formula & symmetry & case & theory & strain energy per atom [meV atom⁻¹] & mean in-plane stress (negative in compression) [GPa] \\
\hline
Ca2MoO5 & C2 & -1.5% (001) biaxial strain & r2SCAN & 2.915 & -1.823 \\